cubic MgTm (Pm-3m) by PBEsol → density of states within about 0.2 eV of the Fermi level 4.539 states/eV per atom, mean Fermi velocity 0.814 10⁵ m/s, spin polarisation near the Fermi level -81.45 %, largest spin moment on one atom 1.265 μB
LaAu2, (110) surface slab, with a thickness of about 8 Å by BEEF-vdW → density of states within about 0.2 eV of the Fermi level 0.823 states/eV per atom
MgBi2 (C2/m), (001) surface, 8.6 Å film by HSE06 (remark: doubtful) → density of states within about 0.2 eV of the Fermi level 0.390 states/eV per atom
tetragonal TaAu5 (P4/mmm), (110) facet, 8.2 Å thick film by HLE17 → density of states within about 0.2 eV of the Fermi level 0.575 states/eV per atom
hexagonal Hf2CSb (P63/mmc), (11-20) facet, 6.8 Å thick film by BEEF-vdW → density of states within about 0.2 eV of the Fermi level 0.504 states/eV per atom
monoclinic Zr5NbC6 (C2/m), (010) facet, 4.9 Å thick film by optPBE-vdW → density of states within about 0.2 eV of the Fermi level 0.486 states/eV per atom
tetragonal Ag9Cu (P4/m), (110) facet, 9.0 Å thick film by LDA → density of states within about 0.2 eV of the Fermi level 0.306 states/eV per atom
rock-salt TaC (Fm-3m), (001) surface, 8.9 Å film by PBEsol → density of states within about 0.2 eV of the Fermi level 0.307 states/eV per atom